First-principles data

When the recoil ejection of O from the surface of (110) surface of tungsten, initially bare, with 3.5 oxygen atoms added per square nanometer (kick along the outward normal to the O atom, which has 3 O-W bonds to the surface and is outermost, 0.85 nm² cell at 0 K, one trajectory after a recoil of 7.79 eV) is calculated with r2SCAN molecular dynamics, the local moment μ_O (within atomic spheres, t = 5.76 fs) is 0.00 μB, the local moment μ_O (within atomic spheres, t = 12.8 fs) is 0.00 μB, the local moment μ_O (within atomic spheres, t = 22.95 fs) is 1.08 μB, the local moment μ_O (within atomic spheres, t = 34.67 fs) is 1.28 μB, the local moment μ_O (within atomic spheres, t = 52.25 fs) is 1.38 μB and the local moment μ_O (within atomic spheres, t = 73.25 fs) is 1.44 μB.